DFT results

crystal  space group  system  theory  result
Zr2Se3Te  -  sheet  r²SCAN  conduction band minimum below the vacuum level 5.07 eV
HfWO₄  C2/m  -  r²SCAN  a-axis length 12.84 angstrom; b lattice parameter 4.019 angstrom; cell length c 6.596 angstrom; volumetric mass density 8.817 g/cc; average distance from each atom to its closest neighbor 1.970 angstrom; lattice parameter β (conventional cell) 109.3 degrees
NpCuPO  P4/nmm  -  optPBE-vdW  magnetic moment 0.76 μ_B/atom
WNi₆Ga  P4/mmm  neutral v_Ga, 32-atom cell, from the pure elements  r²SCAN+SOC  formation energy 2.10 eV